According to DFT-r2SCAN, brittle cleavage along a (111) sheet of Pt solutes occupying Al lattice sites in Al [Fm-3m] (Γ_Pt = 3.63 nm⁻² (1 per 4 primitive 2D cells), cell charge q = 0, cleaved between atomic planes spaced by 2.30 Å) (remark: this method missed its lab check) has an E_seg per Pt atom (bulk → relaxed cleavage surface, negative values weaken cohesion) of -0.03 eV and a relative change in relaxed work of separation with respect to the pure crystal of -0.8 %.